{"compound": "4H-silicon carbide", "space_group": "P63mc", "system": "complex of a S-for-C substitution and a vanadium-for-Si substitution, 4H polytype, charge +2, spin 1/2, on the quasi-cubic site of C and the quasi-cubic site of Si, about Cs symmetry, nucleus: V with 4 C at 1.88 to 2.33 Å, 1 S at 2.38 Å and 1 Si at 2.61 Å, part of the defect and with the most spin", "method": "DD-PBE0 on HSE06 geometries", "remark": "transition-metal guests' couplings missed their lab check; the orbital term is left out, and may be large", "isotropic ⁵¹V hyperfine coupling a [MHz]": -110, "axial ⁵¹V hyperfine coupling b (A∥ = a + 2b) [MHz]": -85.6}